At the PBEsol+DMFT at 600 K with a fixed double counting level, Ti3O4 [Fd-3m] (double counting: fixed, kelvin: 600) shows a relative DMFT spectral weight of the magnetic ions at the poorer gap edge (taken as 0 for no gap or a gap set by a wide band) of 0.0 %.